DFT results

DFT (r2SCAN) predicts that an In-on-Al substitution in GaAlPAs (space group Pmm2) (on 1 of 8 sublattice sites) has a substitution energy of 0.75 eV.

EAM (force field) gives the Fe-Pd compound FePd (space group R-3m) a shear modulus (Hill average) of 52.84 GPa, a Young's modulus (Hill average) of 143.8 GPa, an elastic constant C11 of 269.6 GPa, an elastic constant C12 of 135.7 GPa, an elastic constant C13 of 113.7 GPa and an elastic constant C33 of 282.4 GPa.

DFT (r2SCAN) predicts that a Pb-on-Ba substitution in barium calcium titanium oxide BaCaTi<sub>2</sub>O<sub>6</sub> (space group Amm2) (on 1 of 4 sublattice sites) has a substitution energy of 4.35 eV.

DFT-PBE predicts that a neutral S self-interstitial in NbWSSe<sub>3</sub> (space group P3m1) (calculated in a cell of 24 atoms) has a density of states within about 0.4 eV of the Fermi level of 0.294 states/eV per atom.

DFT-PBE predicts that a (11-20)-cut slab of Li (around 8 Å in thickness) has a density of states within about 0.2 eV of the Fermi level of 0.523 states/eV per atom.

HSE06@PBE predicts that a free-standing 2D crystal of lead tin oxide PbSnO<sub>2</sub> (space group P2<sub>1</sub>/m) (1 layer thick) has an ionization energy of 5.33 eV.

DFT-PBEsol predicts that the (100) surface of ReCoB (space group Pnma) (8.3 Å film) has a surface energy of 3.81 J/m².

HSE03 predicts that a free-standing 2D crystal of tin lead oxide SnPb<sub>3</sub>O<sub>4</sub> (space group I4mm) (2-layer) (remark: doubtful) has an ionization energy of 5.15 eV.